[r²SCAN] BaSeAsPO8 (Cm, monoclinic) (remark: doubtful: the cell and its end members may not have kept one structure): mixing energy relative to BaSeP2O8 and BaSeAs2O8 in the C2/m structure = 1.820 meV per atom